Simulation summary

Ba2ZrO4 (Pnma, No. 62)
functional: r2SCAN+rVV10
mass density: 5.33 g/cm^3
E_coh: 6.36 eV per atom

hexagonal dicobalt germanide
functional: DFT (r2SCAN)
mass density: 9.16 g/cm^3
E_hull (compound itself excluded from the hull): 138 meV atom⁻¹
E_coh: 4.38 eV per atom
DOS at the Fermi level: 0.62 per eV per atom
observed: density 8.91 g/cm³ (hexagonal, theoretical)

BPH (R3m, No. 160)
functional: DFT (r2SCAN)
mass density: 2.12 g/cm^3
E_hull (compound itself excluded from the hull): 26 meV atom⁻¹
E_coh: 4.28 eV per atom

CoNi9 (P2_1, No. 4)
functional: DFT (r2SCAN)
mass density: 9.19 g/cm^3
DOS at the Fermi level: 1.10 per eV per atom

ordered Ge0.5Si0.5S2 (I-4, No. 82)
functional: DFT (r2SCAN)
mass density: 2.72 g/cm^3
E_hull (compound itself excluded from the hull): 9 meV atom⁻¹
E_coh: 3.97 eV per atom

Ti3W2O10 (P2_1/c, No. 14)
functional: r2SCAN+U
mass density: 6.79 g/cm^3
E_hull (compound itself excluded from the hull): 16 meV atom⁻¹

Ta8InTe (P4/mmm, No. 123)
functional: r2SCAN+rVV10
mass density: 14.04 g/cm^3
E_hull (compound itself excluded from the hull): 38 meV atom⁻¹
E_coh: 7.24 eV per atom
DOS at the Fermi level: 0.75 per eV per atom

Li8PbHg4Sn3Te16 (Pm, No. 6)
functional: r2SCAN+rVV10
mass density: 5.51 g/cm^3
E_hull (compound itself excluded from the hull): 39 meV atom⁻¹
E_coh: 2.70 eV per atom

Ba2MnCu2 (P-3m1)
functional: r2SCAN+rVV10
mass density: 4.89 g/cm^3
E_coh: 3.20 eV per atom
DOS at the Fermi level: 0.642 per eV per atom

Y2MgCu2 (P4/mbm, No. 127)
functional: DFT (r2SCAN)
mass density: 5.07 g/cm^3
E_hull (compound itself excluded from the hull): -13 meV atom⁻¹
E_coh: 3.78 eV per atom
DOS at the Fermi level: 1.07 per eV per atom

Pb31TeSe32 (C2/m, No. 12)
functional: HSEsol
mass density: 8.26 g/cm^3
E_hull (compound itself excluded from the hull): 18 meV atom⁻¹

Bi2PtSe2 (P1)
functional: DFT (r2SCAN)
mass density: 9.44 g/cm^3
E_hull (compound itself excluded from the hull): 128 meV atom⁻¹
E_coh: 3.32 eV per atom
DOS at the Fermi level: 0.42 per eV per atom

Th2SnO5 (P4/nmm, No. 129)
functional: DFT (r2SCAN)
mass density: 8.80 g/cm^3
E_hull (compound itself excluded from the hull): 32 meV atom⁻¹
E_coh: 7.13 eV per atom

Co6Ta2Mo2O17 (R32, No. 155)
functional: r2SCAN+U+rVV10
mass density: 5.98 g/cm^3
E_hull (compound itself excluded from the hull): 51 meV atom⁻¹

Y3GeTe2 (I4/mmm, No. 139)
functional: DFT (r2SCAN)
mass density: 5.81 g/cm^3
E_hull (compound itself excluded from the hull): 57 meV atom⁻¹
E_coh: 4.92 eV per atom
DOS at the Fermi level: 0.36 per eV per atom

phi-AgIn2
functional: DFT (r2SCAN)
mass density: 8.33 g/cm^3
E_hull (compound itself excluded from the hull): 19 meV atom⁻¹
E_coh: 2.60 eV per atom
DOS at the Fermi level: 0.38 per eV per atom

In19As14Te7 (P31m, No. 157)
functional: r2SCAN+rVV10
mass density: 5.63 g/cm^3
E_hull (compound itself excluded from the hull): 23 meV atom⁻¹
E_coh: 3.12 eV per atom
DOS at the Fermi level: 0.13 per eV per atom

Sb2TeSe2 (P-3c1)
functional: r2SCAN+D4
mass density: 5.78 g/cm^3
E_hull (compound itself excluded from the hull): 58 meV atom⁻¹

ordered Zr1.5Ti0.5Te (P4mm, No. 99)
functional: optB86b-vdW
mass density: 6.85 g/cm^3
E_hull (compound itself excluded from the hull): 94 meV atom⁻¹
DOS at the Fermi level: 0.45 per eV per atom

CdAl2S4 (cadmium aluminum sulfide) (Pnma, No. 62)
functional: DFT (r2SCAN)
mass density: 3.45 g/cm^3
E_hull (compound itself excluded from the hull): 38 meV atom⁻¹
E_coh: 3.99 eV per atom
observed: CdAl2S4 (thiogallate, I-4): density 3.06 g/cm³

FeNiP6 (Pna2_1, No. 33)
functional: DFT (r2SCAN)
mass density: 4.46 g/cm^3
E_hull (compound itself excluded from the hull): 110 meV atom⁻¹
E_coh: 4.01 eV per atom

rock-salt AgF (Fm-3m)
functional: DFT (r2SCAN)
mass density: 7.07 g/cm^3
E_hull (compound itself excluded from the hull): 20 meV atom⁻¹
E_coh: 3.00 eV per atom
DOS at the Fermi level: 0.05 per eV per atom
observed: density 7.076 g/cm³ (rock salt (B1)), cohesive energy 136 kcal/mol (six-coordinate structure)

Hf2Zr6C7 (Fm-3m, No. 225)
functional: DFT (r2SCAN)
mass density: 7.95 g/cm^3
E_hull (compound itself excluded from the hull): 29 meV atom⁻¹
E_coh: 7.65 eV per atom
DOS at the Fermi level: 0.10 per eV per atom

K2Sr4Ti5O14Cl2 (Fmm2, No. 42)
functional: r2SCAN+rVV10
mass density: 4.41 g/cm^3
E_hull (compound itself excluded from the hull): 53 meV atom⁻¹
E_coh: 6.12 eV per atom